At the PET-OMat-S (machine-learned potential) level, Mg2ZnO3 in Cc (-2.4% biaxial strain in the (001) plane) shows a volume of 11.9 Å³/atom. According to DFT (PBEsol), MgCdS2 in R3m (under 6 GPa) has a theoretical band gap of 2.07 eV. At the hybrid DFT (HSE06) level, IrO2 in P42/mnm (-3% uniaxial strain along [001]) shows a theoretical band gap of 0.00 eV. When unstrained IrO2 (rutile, P42/mnm) is measured, the band gap is 0 eV (metallic, no gap). According to hybrid DFT (HSE06), Ag2TiF6 in P-31m has a formation energy of -2.54 eV/atom. According to DFT (r2SCAN), Fe3Al in Fm-3m (+2.4% isotropic strain within the (111) plane) has a volume of 12.5 Å³/atom. At the vdW-DF-cx level, SrSnS3 in C2/m shows a formation energy of -1.33 eV/atom. According to hybrid DFT (HSE06), A15 V3Au in Pm-3n (+1.2% isotropic strain within the (001) plane) has a lowest optical phonon at the zone centre (negative if imaginary) of 101.2 cm⁻¹. At the DFT (r2SCAN) level, VRh3 in Pm-3m (+1.2% [001] uniaxial strain) shows a density of states within about 0.2 eV of the Fermi level of 0.560 states/eV per atom, a mean Fermi velocity of 5.070 10⁵ m/s, an energy relative to the unstrained cell of 1.903 meV/atom and a uniaxial stress, positive in tension of 3.833 GPa. At the MACE-MPA-0 (machine-learned potential) level, Pt2P3N in P2_1 (-3% [010] uniaxial strain) shows a lowest optical phonon at the zone centre (negative if imaginary) of 91.76 cm⁻¹. At the SCAN+rVV10 level, Ca4PCl5 in C2/m shows a theoretical band gap of 2.24 eV. According to hybrid DFT (HSE06), Zr5S2Se6Te2 in P3m1 has a density of states within about 0.4 eV of the Fermi level of 0.155 states/eV per atom. According to DFT (r2SCAN), K2Na2PbO4 in C2/m has a lowest optical phonon at the zone centre (negative if imaginary) of 93.59 cm⁻¹. At the DFT-LDA level, LuZr3 in P-6m2 shows a density of states within about 0.2 eV of the Fermi level of 1.014 states/eV per atom and a mean Fermi velocity of 2.683 10⁵ m/s. According to optPBE-vdW, BSiPN4 in R3 (+3% isotropic strain within the (10-10) plane) has a theoretical band gap of 3.96 eV. At the HSEsol+SOC level, Au3Ag2Sn in R32 shows a density of states within about 0.2 eV of the Fermi level of 0.185 states/eV per atom. According to AK13, BaInBi in P3m1 has a hole mass (harmonic mean over directions) of 0.257 m_e.